Within PET-MAD-S 1.6+D3(BJ) (machine-learned potential), trigonal ordered ZrS1.75Se0.25 (P3m1) is found to have an elastic constant C44 of 9.91 GPa and a ν_VRH of 0.234.